When an K atom inserted into amorphous W64B20N16 (seeded in the largest open-volume sites and relaxed, site-averaged) is calculated with r²SCAN (remark: a learned potential made the glass), the net Bader charge on K at the saddle point of the lowest-barrier jump is 0.55 e, the Bader atomic volume of K at the saddle point of the lowest-barrier jump is 13.0 Å3, the local moment on the K atom at the top of the lowest migration barrier is 0 Bohr magnetons and the shortest interatomic distance to K at the saddle point of the minimum-barrier jump is 2.35 Å.
We ran r²SCAN on vacancy-assisted K migration in MoP (P-6m2) (substitutional on the Mo site, paired with V_Mo) (remark: a structure wasn't relaxed in its final electronic state) and found that its net Bader charge of the K atom in the transition state is 0.57 e, its m_K at the TS is 0.01 Bohr magnetons, its relaxation volume ΔV_rel at the transition state is 18.7 Å3, its shortest K–P separation in the transition-state geometry is 2.59 Å and its shortest K–Mo separation in the transition-state geometry is 3.17 Å.